First-principles data

a shorted capacitor of wurtzite Al0.67Sc0.33N (0001) between Pt(111) electrodes (8 cation planes thick, ordered alloy with zigzag chains of the rarer cation, fcc Pt strained to fit the film, single domain, with 1 N added for each outermost cation at its top interface, polarized away from the top interface) was studied in r²SCAN+rVV10 (remark: not checked against measurements), where its mean out-of-plane polar cation-anion offset in the bulk equals 0.50 Å.
Within r²SCAN+rVV10, ferroelectric t-BaTiO₃(001) (P4mm) between (001)-oriented aluminum plates with no voltage across them (17 cation planes thick, ending in BaO, fcc Al strained to fit the film, abrupt single-domain model) (remark: not checked against measurements) is found to have a mean out-of-plane polar cation-anion offset in the bulk of 0.14 Å.
Within r²SCAN+rVV10, a shorted capacitor of wurtzite Al0.75Y0.25N (0001) between N-ended NbN(111) electrodes (8 cation planes thick, ordered alloy with zigzag chains of the rarer cation, rock-salt NbN strained to fit the film, abrupt single-domain model) (remark: not checked against measurements) is found to have a mean out-of-plane polar cation-anion offset in the bulk of 0.57 Å.
a wurtzite-type Ga₀.₆₇Sc₀.₃₃N(0001) capacitor with N-terminated NbN(111) electrodes at zero bias (8 cation layers thick, ordered alloy with minority cations in zigzag chains, rock-salt NbN strained to match the film, abrupt interfaces, single domain) was studied in r²SCAN+rVV10 (remark: not checked against measurements), where its mean out-of-plane polar cation-anion offset in the bulk equals 0.58 Å.
a wurtzite-type AlN(0001) capacitor with Ti-terminated TiN(111) electrodes at zero bias (single-domain film of 6 cation layers, sharp interfaces, rocksalt TiN electrodes strained to the film lattice) was studied in r²SCAN+rVV10 (remark: not checked against measurements), where its mean out-of-plane polar cation-anion offset in the bulk equals 0.59 Å.
a shorted MIM structure with TiC(001) plates and a (001)-oriented P4mm BaTiO₃ insulator (16 cation planes thick, ending in TiO2 below and BaO above, rock-salt TiC strained to fit the film, abrupt single-domain model, polarized toward the top interface) was studied in r²SCAN+rVV10 (remark: not checked against measurements), where its mean out-of-plane polar cation-anion offset in the bulk equals 0.14 Å.
Within r²SCAN+rVV10, a wurtzite-type GaN(0001) capacitor with O-terminated IrO₂(101) electrodes at zero bias (8-cation-layer single-domain film, rutile-type IrO₂ coherently strained to it) (remark: not checked against measurements) is found to have a mean out-of-plane polar cation-anion offset in the bulk of 0.64 Å.
Within r²SCAN+rVV10, a short-circuited MoN(0001)/Hf₀.₅Zr₀.₅O₂(001)/MoN(0001) capacitor with a polar Pca2_1 film and Mo-terminated electrodes (thickness = 8 cation planes, ordered alloy configuration, misfit strain applied to the NiAs-type MoN electrodes, abrupt interfaces and a single domain assumed, polarization w.r.t. nonpolar cubic fluorite) (remark: not checked against measurements) is found to have a mean out-of-plane polar cation-anion offset in the bulk of 0.29 Å.
a shorted capacitor of tetragonal (P4mm) PbTiO3 (001) between VN(001) electrodes (17 cation planes thick, ending in TiO2, rock-salt VN strained to fit the film, abrupt single-domain model) was studied in r²SCAN+rVV10 (remark: not checked against measurements), where its mean out-of-plane polar cation-anion offset in the bulk equals 0.41 Å.
a polar o-phase (Pca21) Hf₀.₅Zr₀.₅O₂ (111) layer between two grounded V-terminated VN (111) contacts (NaCl-type VN strained onto a cation-ordered film of 6 cation planes, sharp-interface monodomain model, polarization relative to the cubic CaF₂-type structure) was studied in r²SCAN+rVV10 (remark: not checked against measurements), where its mean out-of-plane polar cation-anion offset in the bulk equals 0.17 Å.
a shorted capacitor of wurtzite Al0.67Sc0.33N (0001) between C-ended TiC(111) electrodes (8 cation planes thick, ordered alloy with zigzag chains of the rarer cation, rock-salt TiC strained to fit the film, single domain) was studied in r²SCAN+rVV10 (remark: not checked against measurements), where its mean out-of-plane polar cation-anion offset in the bulk equals 0.50 Å.
Within r²SCAN+rVV10, a polar o-phase (Pca21) ZrO₂ (111) layer between two grounded N-terminated VN (111) contacts (d = 6 cation planes, B1-phase VN strained to be commensurate with the film, one domain, abrupt junctions, P referred to the cubic fluorite parent phase) (remark: not checked against measurements) is found to have a mean out-of-plane polar cation-anion offset in the bulk of 0.17 Å.